Simulation summary

formula & symmetry & case & theory & remark & result & expt. \\
\hline
wurtzite LiBr & P63mc & at 3 GPa & PBEsol & - & hole mass (harmonic mean over directions) 0.915 m_e & - \\
C$_5$H$_5$ClISb & P2$_1$/m, No. 11 & - & HLE16 & doubtful & mean electron effective mass 1.43 electron masses & - \\
γ-iron disilicide & - & shear strain of +3% between the [110] and [001] directions & PBEsol & - & calculated band gap 0.00 eV & unstrained FeSi2 (Cmce): band gap 0.87 eV (direct, optical absorption) \\
zinc tin arsenide & Amm2, No. 38 & - & mBEEF & doubtful: it includes the strain energy of another functional's geometry & formation energy -0.18 eV per atom & ZnSnAs2 (I-42d): formation enthalpy -58.6 kJ/mol \\
K$_2$NiH$_4$ & I4/mmm, No. 139 & - & r2SCAN & - & formation energy -0.17 eV per atom & - \\
Ti$_4$NiGaN$_2$ & P$\bar{6}$m2, No. 187 & uniaxially strained by -1.5% along [1$\bar{1}$00], zero transverse strain & BLYP & - & density of states within about 0.2 eV of the Fermi level 0.732 states/eV per atom & - \\
Ta$_3$Ru & Pm$\bar{3}$n, No. 223 & - & r2SCAN & - & Poisson's ratio (Hill average) 0.318; longitudinal speed of sound in a polycrystal 4.906 km/s; transverse speed of sound in a polycrystal 2.537 km/s; elastic Debye temperature 329.0 K & - \\
W$_2$NbAl$_5$ & I4/mmm, No. 139 & - & PBEsol+DMFT & - & calculated band gap 0.00 eV & - \\
SmAgO3 & Pm-3m & - & PBEsol & - & formation energy -1.37 eV per atom & - \\
tetragonal Mn$_2$Sn$_2$Y & I4/mmm, #139 & - & MACE-MPA-0 (machine-learned potential) & not the ground state & formation energy -0.21 eV per atom & - \\
CBrN & P4/nmm, No. 129 & pressure: 1.5 GPa & rVV10 & - & lowest optical phonon at the zone centre (negative if imaginary) 80.09 cm⁻¹ & - \\
InB$_2$N$_3$ & P6$_3$/m, No. 176 & - & rVV10 & without LO-TO splitting & highest zone-center phonon frequency 1096 cm⁻¹ & - \\